r²SCAN+rVV10 run on Ti(0001) bonded to antifluorite-type Li2O(111) finished: interfacial separation = 2.51 Å